{"formula": "PbTl2MoWO8", "sg": "R3m", "xc": "HSE06+BSE", "binding energy of the lowest direct exciton [eV]": 0.839, "energy of the lowest bright exciton [eV]": 3.856, "refractive index at 589 nm with excitons": 2.305}
{"formula": "NaHCl2", "sg": "Pnnm", "case": "+1.5% strain applied along the [010] axis", "xc": "G0W0+BSE", "binding energy of the lowest direct exciton [eV]": 0.984, "energy of the lowest bright exciton [eV]": 7.314, "refractive index at 589 nm with excitons": 1.646}
{"formula": "SiO2", "sg": "P212121", "measured": "SiO2 (amorphous, fused silica): refractive index = 1.459 (fiber); SiO2 (α-quartz, P3121): exciton binding energy = 0.6 eV (single crystal, approximate, absorption edge minus first exciton peak)", "xc": "HSE06+BSE", "binding energy of the lowest direct exciton [eV]": 1.299, "refractive index at 589 nm with excitons": 1.550}
{"formula": "MgVO3", "sg": "Cmcm", "xc": "HSE06+BSE", "binding energy of the lowest direct exciton [eV]": 3.277, "energy of the lowest bright exciton [eV]": 2.683}
{"formula": "Sr2ZnF6", "sg": "I4/mmm", "xc": "HSE06+BSE", "binding energy of the lowest direct exciton [eV]": 1.941, "energy of the lowest bright exciton [eV]": 6.731, "refractive index at 589 nm with excitons": 1.522}
{"formula": "C8H10N2O6", "sg": "P1", "xc": "HSE06+BSE", "binding energy of the lowest direct exciton [eV]": 2.429}
{"formula": "CH3F", "sg": "P21/c", "xc": "G0W0+BSE", "binding energy of the lowest direct exciton [eV]": 3.570, "energy of the lowest bright exciton [eV]": 10.19, "refractive index at 589 nm with excitons": 1.399}
{"formula": "CH3F2NOS", "sg": "P-1", "xc": "HSE06+BSE", "binding energy of the lowest direct exciton [eV]": 3.072, "energy of the lowest bright exciton [eV]": 5.319, "refractive index at 589 nm with excitons": 1.580}
{"formula": "cubic double perovskite Sr2AlTaO6", "case": "+1.5% (110) biaxial strain", "xc": "HSE06+BSE", "binding energy of the lowest direct exciton [eV]": 0.671, "reflectance at 589 nm [%]": 13.87, "refractive index at 589 nm": 2.187}
{"formula": "He", "sg": "Im-3m", "xc": "G0W0+BSE", "binding energy of the lowest direct exciton [eV]": 5.907, "energy of the lowest bright exciton [eV]": 21.85, "refractive index at 589 nm with excitons": 1.107}
{"formula": "YScCu2O4", "sg": "P-3m1", "xc": "HSE06+BSE", "binding energy of the lowest direct exciton [eV]": 0.505, "energy of the lowest bright exciton [eV]": 3.460, "refractive index at 589 nm with excitons": 2.377}
{"formula": "ordered Mg2Sn0.5Si0.5O4", "sg": "P3m1", "case": "-2% strain applied along the [1-100] axis", "xc": "HSE06+BSE", "binding energy of the lowest direct exciton [eV]": 0.778, "refractive index at 589 nm with excitons": 1.856}
{"formula": "CsCaSbCl6", "sg": "P312", "xc": "HSE06+BSE", "binding energy of the lowest direct exciton [eV]": 1.218, "energy of the lowest bright exciton [eV]": 3.242, "onset of strong absorption (10 per μm) [eV]": 3.099, "reflectance at 589 nm [%]": 10.71, "refractive index at 589 nm": 1.973}
{"formula": "Rb2LiSbF6", "sg": "Fm-3m", "xc": "HSE06+BSE", "binding energy of the lowest direct exciton [eV]": 1.544, "energy of the lowest bright exciton [eV]": 4.203, "refractive index at 589 nm with excitons": 1.726}
{"formula": "ordered Mo0.75W0.25O3", "sg": "Cm", "case": "+3% (001) biaxial strain", "xc": "G0W0+BSE", "binding energy of the lowest direct exciton [eV]": 0.877, "refractive index at 589 nm with excitons": 2.314}
{"formula": "α-MoO3", "sg": "Pnma", "measured": "refractive index = 2.3", "xc": "HSE06+BSE", "binding energy of the lowest direct exciton [eV]": 1.108, "energy of the lowest bright exciton [eV]": 2.981, "refractive index at 589 nm with excitons": 2.491}